{"compound": "HfZr2N3", "space_group": "P-3m1", "system": "Nb(Zr), substituted fraction x = 1/8", "method": "WC", "DOS near EF (about ±0.4 eV) [states/eV per atom]": 0.329}
{"compound": "MoW2O9", "space_group": "Cmmm", "method": "PBE0", "remark": "doubtful: it includes the strain energy of another functional's geometry", "mixing enthalpy with respect to P6/mmm WO3 and P6/mmm MoO3 [meV per atom]": 1.110}
{"compound": "H2FeO2", "space_group": "P-3m1", "system": "sheet, 3 layers", "method": "HSE06", "calculated VBM–CBM gap [eV]": 1.56}
{"compound": "MgZnO2", "space_group": "R-3m", "system": "(11-20) face, film thickness 9.0 Å", "method": "PBEsol", "CBM depth below vacuum [eV]": 3.69}
{"compound": "Nb2CuAl", "space_group": "Pmmm", "system": "neutral H interstitial, 32-atom cell", "method": "PBEsol", "DOS near EF (about ±0.4 eV) [states/eV per atom]": 0.595}
{"compound": "CoCu", "space_group": "P-6m2", "system": "(11-20) surface, 4.9 Å film", "method": "WC", "magnetic moment per atom [μB per atom]": 0.83}
{"compound": "GeC3", "space_group": "Imm2", "method": "PET-OMat-S (machine-learned potential)", "volume [Å3/atom]": 8.7}
{"compound": "TiNiSi2", "space_group": "Pmn21", "method": "WC", "DOS near EF (about ±0.2 eV) [states/eV per atom]": 0.364}
{"compound": "Cd3ZnSe2Te2", "space_group": "Cm", "system": "(010) surface, 8.9 Å film", "method": "PW91", "ionization potential (IP) [eV]": 5.52}
{"compound": "LiBiCl2Br2", "space_group": "Cmmm", "method": "PBE+D3(BJ)", "length of lattice vector a [angstrom]": 8.548, "b lattice parameter [angstrom]": 9.870, "c [angstrom]": 4.025}
{"compound": "InS", "system": "sheet", "method": "r2SCAN", "ionization potential (IP) [eV]": 6.69}
{"compound": "GaAl2", "space_group": "I4/mmm", "system": "(001) face, film thickness 17.6 Å", "method": "PBE", "electron work function [eV]": 4.21}
{"compound": "face-centered cubic Ru", "system": "(311) face, film thickness 9.2 Å", "observed": "Ru (P63/mmc): work function 4.73 eV (contact potential difference)", "method": "PBE", "electron work function [eV]": 4.43}
{"compound": "SnPtS2Se2", "space_group": "P2/m", "method": "GLLB-SC", "direction-averaged hole mass mh (harmonic mean) [m_0]": 0.537}
{"compound": "2H-NbS2", "system": "isolated sheet, number of layers: 2", "method": "LDA", "DOS near EF (about ±0.2 eV) [states/eV per atom]": 0.854}
{"compound": "InAlN2", "space_group": "Cm", "method": "PBEsol", "mean Al–neighbor distance (4 nearest neighbors) [angstrom]": 1.932}
{"compound": "AlN", "system": "(10-10) face, film thickness 10.8 Å", "method": "LDA", "E_surf [J/m2]": 2.49}
{"compound": "Ti3Co3GeSi2", "space_group": "P-62m", "system": "As(Si), x_As = 16.7%", "method": "LDA", "DOS near EF (about ±0.4 eV) [states/eV per atom]": 0.733}
{"compound": "ScInGa2O6", "space_group": "R3", "method": "PBEsol", "static relative permittivity": 16.2}
{"compound": "Hf3W3C5", "space_group": "Cm", "system": "Ta(Hf) (site 1 of 2), x_Ta = 11.1%", "method": "r2SCAN", "DOS near EF (about ±0.4 eV) [states/eV per atom]": 0.346}
{"compound": "In4Se3S", "space_group": "P21", "method": "PBEsol+D3", "mixing enthalpy with respect to Pnnm InS and Pnnm InSe [meV per atom]": 5.264}
{"compound": "Ti4AlSi3", "space_group": "Pm", "system": "Ga(Si) (site 2 of 3), x_Ga = 8.33%", "method": "PBEsol", "DOS near EF (about ±0.4 eV) [states/eV per atom]": 0.533}
{"compound": "cubic BSb", "system": "(110) face, film thickness 7.4 Å", "method": "PET-OMAD-S (machine-learned potential)", "E_surf [J/m2]": 1.29}
{"compound": "Al7P2As5", "space_group": "R3m", "system": "Hg(Al) (site 7 of 7), substituted fraction x = 1/28", "method": "PBEsol+D3", "remark": "doubtful: the moment doesn't fit the electron count, so bands are partly filled on this k-mesh", "total magnetic moment per cell [μB]": 0.556, "highest spin moment of any atom [μB]": 0.120}